DFT results

Formula, System, Method, Remark, Tilt of the tails from the surface normal [degrees]
unmodified cobalt (0001), "ordered monolayer of the amine C8H19N (R-NH2 → RNH2*, R = octyl), molecular coverage 3.81 nm⁻², 1 per periodic cell", rev-vdW-DF2, this kind of calculation missed its lab check; such tilts were far too large, 52
bare Mo(110), "ordered monolayer of the phosphonic acid C11H25O4P (R-PO(OH)2 → RPO3H* + ½ H2, R = 11-hydroxyundecyl), 3.58 molecules per nm², 1 per cell", rev-vdW-DF2, this kind of calculation missed its lab check; such tilts were far too large, 53
bare W(110), "ordered monolayer of the phosphonic acid C8H19O3P (R-PO(OH)2 → RPO3H* + ½ H2, R = octyl), 4.72 molecules per nm², 1 per cell", rev-vdW-DF2, this kind of calculation missed its lab check; such tilts were far too large, 35
clean monoclinic HfO2(-111), "ordered monolayer of the sulfonic acid C6H6O3S (R-SO3H → RSO3* + H*, R = phenyl, H* on a surface anion), molecular coverage 2.29 nm⁻², 1 per periodic cell", rev-vdW-DF2, this kind of calculation missed its lab check; such tilts were far too large, 66